At the LDA (VWN) level, TlInTe5 (space group I-4) (remark: doubtful: it includes the strain energy of another functional's geometry) shows an In$_{2}$Te$_{5}$–Tl$_{2}$Te$_{5}$ mixing energy (I4/m endmembers as reference) of 1.331 meV/atom.